{"formula": "FeCoB", "sg": "Ima2, orthorhombic", "case": "(101) facet", "xc": "DFT (r2SCAN)", "surface energy [J/m2]": 2.70}
{"formula": "SbSiSe3", "sg": "R-3, rhombohedral", "xc": "hybrid DFT (HSE06)", "calculated band gap [eV]": 0.98}
{"formula": "Sr3CaTi4O12", "sg": "Pm, monoclinic", "xc": "DFT (PBEsol)", "volume [Å³/atom]": 11.6}
{"formula": "NiGaSn", "sg": "F-43m, cubic", "case": "(111) facet, NM calculation", "xc": "DFT (r2SCAN)", "surface energy [J/m2]": 0.99}
{"formula": "MnIn4", "sg": "Im-3m, cubic", "xc": "DFT (r2SCAN)", "net magnetic moment [μB/atom]": 0.00}
{"formula": "Cr23C6-type Co23B6", "xc": "DFT (r2SCAN)", "shear modulus [GPa]": 82, "Young's modulus [GPa]": 221}
{"formula": "K2Sr3I8", "sg": "C2/m, monoclinic", "xc": "r2SCAN+rVV10", "volume [Å³/atom]": 48.7}
{"formula": "NaBa3SbO6", "sg": "R-3c, rhombohedral", "xc": "DFT (r2SCAN)", "density [g/cm³]": 5.94, "energy above competing phases [meV/atom]": -104, "cohesive energy [eV/atom]": 4.96}
{"formula": "SnVO4", "sg": "Cmmm, orthorhombic", "xc": "PBEsol+DMFT at 600 K", "magnetic ions' share of the states at the poorer edge of the gap by DMFT, taken as 0 if there is no gap or a wide band sets it [%]": 85}
{"formula": "NaCl-type BaPo", "case": "(100) facet", "xc": "DFT (r2SCAN)", "surface energy [J/m2]": 0.27}
{"formula": "Ag2BeSnSe4", "sg": "I-42m, tetragonal", "xc": "r2SCAN+rVV10", "shear modulus [GPa]": 17, "Young's modulus [GPa]": 47}
{"formula": "ZnMnS2", "sg": "P3m1", "xc": "r2SCAN+U", "bulk modulus [GPa]": 68}